Calculated properties

## Pb2CrO4 (I4/mmm, No. 139), on the lattice of Ba2CrO4
LDA+U results
magnetic moment per atom: 0.29 Bohr magnetons per atom